Simulation summary

| compound | system | functional | remark | relative energy vs. 0.875 rutile TiO2 + 0.125 rutile GeO2 [meV per formula unit] |
|---|---|---|---|---|
| (100)-oriented TiO2/GeO2 superlattice in the rutile structure | alternating 7 and 1 cation planes, zero stress | LDA | not checked against measurements | 2.2 |